Simulation summary

* reaction PH₃(a) → PH₂(a) + H(a) on δ-Ni₂Si(100), Ni termination, b < a < c axis convention: optB88-vdW//rev-vdW-DF2 (remark: the same calculation in rev-vdW-DF2 missed its lab check) Ea from the adsorbed reactant 0.23 eV, Ea,app (from the gas-phase reactant) -1.28 eV
* reaction (EtCp)* → cyclo[C(CHCH3)CHCHCHCH]* + H* on Al-terminated RuAl(100): optB88-vdW//rev-vdW-DF2 (remark: the same calculation in rev-vdW-DF2 missed its lab check) Ea from the adsorbed reactant 1.08 eV
* N transfer from adsorbed NH₂N to the Hf/N-terminated HfN(100) surface to give NH₂* and N*: optB88-vdW//rev-vdW-DF2 (remark: the same calculation in rev-vdW-DF2 missed its lab check; the program warned about an electronic state) Ea from the adsorbed reactant 0.70 eV
* surface reaction Rh(C₂H₅)(CO)₂_ads → Rh(C₂H₄)(CO)₂_ads + H_ads on single-crystal Rh(111): r2SCAN+rVV10//rev-vdW-DF2 (remark: the same calculation in rev-vdW-DF2 missed its lab check; the slab's lower magnetic state isn't used; further bonds break past the saddle) Ea from the adsorbed reactant 0.46 eV
* H loss from cyclo[C(CHCH₃)CHCHCHCH]* to the surface, giving cyclo[C(CCH₃)CHCHCHCH]* + H*, on Al/Ni-terminated NiAl(110): RPBE//rev-vdW-DF2 (remark: the reactant is unbound in this method, so this means little) Ea from the adsorbed reactant 1.13 eV
* surface decomposition of CH₃CH(CH₃)NC(CH₃)N* to CH₃CH(CH₃)NCCH₃* + N* on the Al termination of θ-CuAl₂(001): RPBE//rev-vdW-DF2 Ea from the adsorbed reactant 1.09 eV
* the reaction Al(C2H5)2Br* → Al(C2H5)Br* + C2H5* on Al/Sc-terminated Al3Sc(111): optB88-vdW//rev-vdW-DF2 (remark: the same calculation in rev-vdW-DF2 missed its lab check) Ea from the adsorbed reactant 0.56 eV, Ea,app (from the gas-phase reactant) -1.24 eV
* the reaction BHN(CH3)2* → BN(CH3)2* + H* on W(110): rev-vdW-DF2 (remark: this method missed its lab check) Ea from the adsorbed reactant 0.38 eV
* Ir(CH₃C(O)CC(CH₃)O)(acac)* → Ir(acac)* + CH₃C(O)CC(CH₃)O* on the Ir(111) surface, acac: acetylacetonate: r2SCAN+rVV10//rev-vdW-DF2 (remark: the same calculation in rev-vdW-DF2 missed its lab check) Ea from the adsorbed reactant 0.96 eV
* surface reaction SiI₃_ads → SiI₂_ads + I_ads on single-crystal Mo(321): r2SCAN+rVV10//rev-vdW-DF2 (remark: the same calculation in rev-vdW-DF2 missed its lab check; a reactant or product has no intact minimum; further bonds break past the saddle) Ea from the adsorbed reactant 0.02 eV
* bond scission in adsorbed SiCl₂I₂ yielding SiClI₂* + Cl* on the Si/Ti-terminated (131) plane of the C54 polymorph of TiSi₂ (Miller indices for a < b < c): r2SCAN+rVV10//rev-vdW-DF2 (remark: the same calculation in rev-vdW-DF2 missed its lab check; an adsorbate has partly split; it probably has a faster way to split) Ea from the adsorbed reactant 0.03 eV
* Cp(ads) → cyclo[CCHCHCHCH](ads) + H(ads) on the Ru(0001) surface: r2SCAN+rVV10//rev-vdW-DF2 (remark: the same calculation in rev-vdW-DF2 missed its lab check) Ea from the adsorbed reactant 0.90 eV
* bond scission in Mo(NH₂)Br₂* to give MoBr₂* and NH₂* on a β-Mo₂N(001) slab terminated by Mo and N atoms: rev-vdW-DF2 (remark: this method missed its lab check) Ea from the adsorbed reactant 0.58 eV
* CH₃N(ads) → CH₃(ads) + N(ads) on Si-terminated IrSi(011) (axes b < a < c): optB88-vdW//rev-vdW-DF2 (remark: the same calculation in rev-vdW-DF2 missed its lab check) Ea from the adsorbed reactant 2.05 eV
* dissociation of adsorbed MoO(OH)Br₂ into adsorbed MoOBr₂ and OH on Si-terminated hexagonal MoSi₂(101̄1): r2SCAN+rVV10//rev-vdW-DF2 (remark: the same calculation in rev-vdW-DF2 missed its lab check) Ea from the adsorbed reactant 0.53 eV
* the reaction AlH2(CH3)* → AlH2* + CH3* on Al-terminated Al3Ta(110): r2SCAN+rVV10//rev-vdW-DF2 (remark: the same calculation in rev-vdW-DF2 missed its lab check) Ea from the adsorbed reactant 1.02 eV, Ea,app (from the gas-phase reactant) -1.44 eV
* reaction Al(dmap)* → Al* + dmap* on Cu(111), dmap: 1-dimethylamino-2-propoxide: r2SCAN+rVV10//rev-vdW-DF2 (remark: the same calculation in rev-vdW-DF2 missed its lab check; the saddle has no imaginary mode on a rigid slab; DFT didn't follow the whole path) Ea from the adsorbed reactant 2.02 eV
* reaction Ti(N(CH3)2)(NH2)(Cp)* → Ti(HN(CH3)2)Cp(NH)* on N/Ti-terminated TiN(100): optB88-vdW//rev-vdW-DF2 (remark: the same calculation in rev-vdW-DF2 missed its lab check; further bonds break past the saddle) Ea from the adsorbed reactant 1.79 eV
* surface dissociation step SiH₃Cl* + * → SiH₃* + Cl* on Ni/Si-terminated NiSi(111): RPBE//rev-vdW-DF2 (remark: a lower path, on which other bonds change too, may exist; the reactant is unbound in this method, so this means little) Ea from the adsorbed reactant 0.61 eV
* elementary step CHNH* + * → HCN* + H* on NiSi₂(111) with Si termination: rev-vdW-DF2 (remark: this method missed its lab check) Ea from the adsorbed reactant 1.49 eV
* CH₂NC* fragmentation step giving CH₂* + CN* on a CoSi(100) slab with an Co/Si mixed termination: r2SCAN+rVV10//rev-vdW-DF2 (remark: the same calculation in rev-vdW-DF2 missed its lab check; the slab's lower magnetic state isn't used) Ea from the adsorbed reactant 1.06 eV
* reaction AlH(N(CH3)2)2* → AlH(N(CH3)2)* + N(CH3)2* on Al/Rh-terminated RhAl(110): r2SCAN+rVV10//rev-vdW-DF2 (remark: the same calculation in rev-vdW-DF2 missed its lab check) Ea from the adsorbed reactant 0.83 eV, Ea,app (from the gas-phase reactant) -2.86 eV
* elementary step CH₂CCH* + * → CHCCH* + H* on CoSi₂(111) with Si termination: RPBE//rev-vdW-DF2 Ea from the adsorbed reactant 1.36 eV
* Nb(CH₂)(a) → Nb(a) + CH₂(a) on the NbSi₂(101̄2) surface terminated by Si: r2SCAN+rVV10//rev-vdW-DF2 (remark: the same calculation in rev-vdW-DF2 missed its lab check) Ea from the adsorbed reactant 0.87 eV